First-principles data

HSE06+rVV10 on r2SCAN+rVV10 geometries predicts that one Re atom on free-standing monolayer 1H-MoS2 with three empty S columns about one ring (where it lands, in a periodic sheet of 75 atoms) has an ε_HOMO relative to E_vac on the atom's side of -5.87 eV and an E_LUMO vs. vacuum level on the side with the atom of -4.92 eV.

HSE06+rVV10 on r2SCAN+rVV10 geometries predicts that one Cd atom on free-standing monolayer 1H-WSe2 with a vacancy of one W and three of its Se neighbours (cut from the upper face) (where it lands from above, in a periodic sheet of 77 atoms) has an ε_HOMO relative to E_vac on the atom's side of -5.40 eV and an E_LUMO vs. vacuum level on the side with the atom of -4.42 eV.